HfSnO$_4$ in Cmmm, orthorhombic, (100) surface, 13.4 Å film | PBE (remark: doubtful: it includes the strain energy of another functional's geometry) | surface energy 0.90 J/m²